[r2SCAN+rVV10] monoclinic Ag3Co(NH3)2(CN)6 (C2/c, No. 15): nearest neighbours (N–H) = 1.02 Å, nearest neighbours (C–N) = 1.16 Å, nearest neighbours (Co–C) = 1.86 Å, nearest neighbours (Ag–N) = 2.11 Å
[r2SCAN] orthorhombic Ca2Rh2Cd intermetallic (Immm, No. 71): nearest neighbours (Rh–Rh) = 2.55 Å, nearest neighbours (Rh–Cd) = 2.72 Å, nearest neighbours (Ca–Rh) = 2.99 Å
[r2SCAN+rVV10] triclinic C7H4CuN4O3 (P-1, No. 2): nearest neighbours (O–H) = 0.98 Å, nearest neighbours (C–N) = 1.16 Å, nearest neighbours (C–O) = 1.27 Å, nearest neighbours (C–C) = 1.39 Å, nearest neighbours (Cu–N) = 1.92 Å
[r2SCAN] monoclinic silver metavanadate (P2_1/m, No. 11): nearest neighbours (V–O) = 1.66 Å, nearest neighbours (Ag–O) = 2.31 Å
[r2SCAN] rhombohedral Zr2Cu5Zn12 intermetallic (R-3m, No. 166): nearest neighbours (Cu–Zn) = 2.47 Å, nearest neighbours (Cu–Cu) = 2.57 Å, nearest neighbours (Zr–Cu) = 2.91 Å
[r2SCAN] hexagonal Ta2AlB (tantalum aluminum boride) (P6_3/mmc, No. 194): nearest neighbours (Ta–B) = 2.22 Å, nearest neighbours (Ta–Al) = 2.86 Å
[r2SCAN] rhombohedral CrZr3S6 (chromium zirconium sulfide) (R-3, No. 148): nearest neighbours (Cr–S) = 2.52 Å, nearest neighbours (Zr–S) = 2.56 Å
[r2SCAN] cubic ZrCoIrGa intermetallic (F-43m, No. 216): nearest neighbours (Co–Ga) = 2.70 Å, nearest neighbours (Zr–Co) = 2.70 Å, nearest neighbours (Zr–Ir) = 2.70 Å
[r2SCAN] Na2CoTe2F (P-3m1): nearest neighbours (Na–F) = 2.46 Å, nearest neighbours (Co–Te) = 2.57 Å, nearest neighbours (Na–Te) = 3.22 Å
[r2SCAN] orthorhombic Sr2PdPtAl4 intermetallic (Amm2, No. 38): nearest neighbours (Pt–Al) = 2.54 Å, nearest neighbours (Pd–Al) = 2.56 Å, nearest neighbours (Sr–Pd) = 3.08 Å, nearest neighbours (Sr–Pt) = 3.09 Å
[r2SCAN+rVV10] triclinic C7H12N6 (P-1, No. 2): nearest neighbours (H–N) = 1.02 Å, nearest neighbours (C–H) = 1.08 Å, nearest neighbours (C–N) = 1.29 Å, nearest neighbours (C–C) = 1.40 Å
[r2SCAN] hexagonal Ta2Mn3Ge (tantalum manganese germanide) (P6_3/mmc, No. 194): nearest neighbours (Mn–Mn) = 2.39 Å, nearest neighbours (Mn–Ge) = 2.46 Å, nearest neighbours (Ta–Mn) = 2.85 Å
[r2SCAN] orthorhombic MnFe14Al intermetallic (Cmmm, No. 65): nearest neighbours (Fe–Fe) = 2.43 Å, nearest neighbours (Fe–Al) = 2.50 Å, nearest neighbours (Mn–Fe) = 2.50 Å
[r2SCAN] rhombohedral Ni2RhSi4 (nickel rhodium silicide) (R-3m, No. 166): nearest neighbours (Ni–Si) = 2.27 Å, nearest neighbours (Rh–Si) = 2.49 Å
[r2SCAN+U] cubic manganese(II) fluoride (Pa-3, No. 205): nearest neighbours (Mn–F) = 2.14 Å
[r2SCAN] Sc3ZrC2Sb2 (P3m1): nearest neighbours (Sc–C) = 2.31 Å, nearest neighbours (Zr–C) = 2.32 Å, nearest neighbours (Zr–Sb) = 3.03 Å, nearest neighbours (Sc–Sb) = 3.05 Å